Calculated properties

cleavage of the In–Sb bond by H3PO4 in water for the InCl2(H2O)-SbH2 cluster model of InSb, 1 M etchant, 3 more waters treated explicitly, bond from the metal to the incoming group forms first; PBE0-D3(BJ)/SMD//B3LYP-D4 (remark: this method missed its lab check; the metal has fewer neighbors than in many solids, so may react far more easily than its film; the metal may hold too few waters; ωB97M-V's barriers on metals are below measured ones); Gibbs energy barrier at 25 °C (largest rise from the reactants or any minimum reached first) 100.0 kJ/mol; log10 of the Eyring rate per bond in s⁻¹ (25 °C, 1 mol/L of etchant) -4.7
a-In–Ga–Zn–O with cation ratio In:Ga:Zn = 3:1:2, In atom (bonded to 5 O; to 6 O without the defect; 3.38 Å from the defect) at interstitial H (charge +1; as a hydroxyl; nearest metals In at 2.4 Å, In at 2.6 Å, In at 2.8 Å, In at 2.9 Å and In at 3.4 Å); r2SCAN (remark: such values missed their lab check, which had only other elements; a learned potential made the glass); quadrupole coupling C_Q of ¹¹⁵In 206 MHz; field-gradient asymmetry η 0.68
As1 Ga1, Al(i), charge state +3, free-carrier scattering neglected, defect concentration 1 × 10²⁰ cm⁻³; r²SCAN + T-matrix and Boltzmann transport (remark: this method missed its lab check on dopants that give free carriers; the defect's scattering is probably a little low); lattice thermal conductivity at 200 K 37.4 W/(m K); lattice thermal conductivity at 400 K 20.5 W/(m K); lattice thermal conductivity at 600 K 14.2 W/(m K)
a-In–Ga–Zn–O with cation ratio In:Ga:Zn = 5:1:3, O atom (bonded to 1 In, 1 Ga and 2 Zn; 2.67 Å from the defect) at interstitial H (charge -1; as a hydroxyl; nearest metals Ga at 2.4 Å, In at 2.4 Å, In at 2.7 Å, Ga at 2.9 Å and In at 2.9 Å); r2SCAN (remark: such values missed their lab check; a learned potential made the glass; the structure isn't a minimum in HSE06; metals trap two of the electrons, and in HSE06 such forms are almost never as stable as charge +1; includes a lasting rearrangement of the glass); quadrupole coupling C_Q of ¹⁷O 3.11 MHz; field-gradient asymmetry η 0.55
gas-phase ion-pair formation e⁻ + Hf(NMe2)(OH)2 → Hf(NMe2)(OH)⁺ + OH⁻ + e⁻; r²SCAN-D4//ωB97X-D3(BJ) (remark: not checked against measurements); thermochemical threshold energy at 0 K 9.89 eV
4H-SiC in P63mc, B on C's site next to F on C's site, 4H polytype, charge +2, Cs symmetry, local vibrational mode: the highest of 2, mainly a stretch of Si-B; HSE06 at r²SCAN's lattice (remark: may lie within the host's longitudinal optical band); harmonic wavenumber 997 cm-1
gaseous TaFCl4, name: tetrachlorofluorotantalum; ωB97M-V//ωB97X-D3(BJ) (remark: not checked against measurements); vertical ionization energy 11.54 eV; adiabatic ionization energy 10.49 eV; vertical electron affinity 1.99 eV; adiabatic electron affinity 2.64 eV; anion vertical detachment energy 2.99 eV
aqueous cleavage of the Si-Si bond of SiH-Si under the dimer of a nine-atom cage cut from Si(100) and capped with H (a cluster model of silicon) by HF, microsolvated by 3 extra waters, 1 mol/L etchant, direct reaction without forming an adduct, not the most favorable path found; ωB97M-V/C-PCM//B3LYP-D4 (remark: this method missed its lab check); Gibbs energy barrier at 25 °C (largest rise from the reactants or any minimum reached first) 131.1 kJ/mol
reaction MoOCl4* + B* → MoOCl3* + BCl* on Mo(110) precovered with 23.2 B per nm², A = 1.12 nm²; optB88-vdW//rev-vdW-DF2 (remark: the same calculation in rev-vdW-DF2 missed its lab check on clean surfaces' barriers; the barrier may be too high, as the path starts above the reactants' lowest state; the clean surface was searched harder than the layer; DFT didn't follow the whole path; it binds differently on the clean surface); energy of the transition state less that on the clean surface, both relative to the gas 3.44 eV
bare (0001) face of ruthenium, reaction RuCpEt(CO)2 → C9H9O2Ru* + H* (by C-H scission; RuCpEt(CO)2 = dicarbonyl(cyclopentadienyl)(ethyl)ruthenium) at a full inhibitor layer of aniline (bound by aniline → C6H6N* + ½ H2; 1.9 per nm²), in-plane cell area 1.57 nm², pressure of the gas 10 Pa; transition-state theory on r²SCAN+rVV10 (remark: not checked against measurements; a higher saddle may lie on the way; an unconfirmed saddle; with estimated vibrations); Arrhenius activation energy of the reaction from the adsorbed state (250 °C) 0.41 eV; log10 of the prefactor of the reaction from the adsorbed state in s⁻¹ (250 °C) 13.0; log10 of the rate constant of the reaction from the adsorbed state in s⁻¹ (250 °C) 9.0; log10 of the reverse rate constant in s⁻¹ (250 °C) 6.8; log10 of the reaction probability per collision (250 °C) 0.0
clean (100) surface of MgO, surface Mg atom (bonded to 5 O; 2.2 Å below the adsorbate-free surface's top heavy atom) beside intact adsorbed SiH2Cl2, adsorbed at an areal density of 0.71/nm²; r²SCAN ΔSCF on r²SCAN+rVV10 geometries (remark: its lab check passed, but had no case like this; its calibration, in a metal, may not carry over; a bond of the surface opens); core-level Mg 2p3/2 binding energy (from the vacuum level of the adsorbate-free surface, calibrated to one measured line) 53.63 eV
hafnon (HfSiO4), (V(O)–V(O)) defect complex, charge -3, spin 1/2, about C1 symmetry, nucleus: O with 1 Si at 1.63 Å and 2 Hf at 2.11 to 2.19 Å, 2.19 Å from the atom with the most spin; DD-PBE0 on HSE06 geometries; isotropic ¹⁷O hyperfine coupling a -4.87 MHz; axial ¹⁷O hyperfine coupling b (A∥ = a + 2b) -1.99 MHz; quadrupole coupling eQVzz/h of ¹⁷O -3.81 MHz; net spin on the atom (in its Voronoi cell) 0.050 electrons